Simulation summary

Calculations on EuScGe (I4/mmm) with DFT (r2SCAN) yield an average Bader charge of Eu of 1.19 e, an average Bader charge of Sc of 1.02 e and an average Bader charge of Ge of -2.22 e.